| Compound | Case | Theory | Remark | Energy of the lowest split conduction-band-edge level in the doped crystal relative to the undoped edge [eV] | Fraction of conduction-band-edge spectral weight in the lowest of the split levels [%] | Doping-induced energy shift of the second level from the bottom of the split CB edge manifold [eV] | Spectral weight of the second-lowest level of the split conduction band edge [%] |
|---|---|---|---|---|---|---|---|
| Sn-doped 4H-SiC (P6₃mc, 1.56% of C sites substituted, 7.6×10²⁰ cm⁻³) | periodic array of neutral dopants, site beside 4 Si (hexagonal), at the undoped r2SCAN lattice, site symmetry 3m, no spin-orbit coupling | r2SCAN meta-GGA | not checked against measurements; another form is close in energy, and other methods may prefer it | -0.185 | 28 | 0.029 | 68 |